compound & space group & case & theory & result \\
\hline
Pr$_{3}$Ni$_{6}$Si$_{2}$ & Im$\bar{3}$m & - & PBE & energy of formation -0.51 eV/atom \\
PbAl$_{2}$ZrO$_{6}$ & P4/mmm & - & HSE06@PBE & calculated band gap 3.22 eV \\
Y$_{2}$ScInN$_{4}$ & R3m & -2.4% biaxial strain in the (0001) plane & PBE & hole mass (harmonic mean over directions) 0.433 m_e; energy relative to the unstrained cell 19.50 meV/atom; mean in-plane stress, positive in tension -9.915 GPa \\
MgNiCr$_{4}$O$_{8}$ & F$\bar{4}$3m & - & PET-OMat-S (machine-learned potential) & volume 10.9 Å³/atom \\